First-principles data

Formula & Space group & Case & Method & Remark & Result \\
\hline
rock-salt ZrN & - & Li replacing Zr ($\mathrm{Li_{Zr}}$), 6.25% Li & HSE06 & - & DOS within ~0.4 eV of E$_{F}$ 0.266 states/eV per atom \\
Au$_{2}$LaCa$_{2}$ & P4/mbm & (100) face, 11.8 Å film & r2SCAN+SOC & doubtful: it includes the strain energy of another functional's geometry & surface energy γ 0.9 J m⁻² \\
Ag$_{2}$Cs$_{3}$Cl$_{3}$Br$_{2}$ & I4/mmm & (100) face, 5.1 Å film & LDA & doubtful: it includes the strain energy of another functional's geometry & surface energy γ 0.2 J m⁻² \\
V$_{7}$Si & I4/mmm & (100) face, 4.2 Å film & HSE06 & - & DOS within ~0.2 eV of E$_{F}$ 0.573 states/eV per atom \\